DFT results

Within DFT (PBEsol), Cd4Sc [I4/m] (-3% strain applied along the [001] axis) is found to have a mean ε_trans of 1.101 %.
Within DFT (PBEsol), Hg2SSe [P-4m2] (+1% strain applied along the [001] axis) is found to have a mean ε_trans of -0.430 %.
Within DFT (PBE), TiNiAl2 [I4/mmm] (+1.5% uniaxial strain along [001]) is found to have a mean ε_trans of -0.735 %.
TaNb4VN6 [P-6] (+2% uniaxial strain along [1-100]) was studied in r2SCAN meta-GGA, where its mean ε_trans equals -0.501 %.
Mn3Fe3GaBi [P-6m2] (-1% uniaxial strain along [0001]) was studied in DFT (PBE), where its mean ε_trans equals 0.279 %.
InGa2AlSe6 [R3] (-3% uniaxial strain along [0001]) was studied in DFT (PBEsol), where its mean ε_trans equals 0.791 %.
Within DFT (PBEsol), ilmenite-type magnesium metastannate (-0.75% strain applied along the [0001] axis) is found to have a mean ε_trans of 0.156 %.
β-LaSc3B4O12 [R32] (-3% uniaxial strain along [1-100]) was studied in DFT (PBEsol), where its mean ε_trans equals 1.156 %.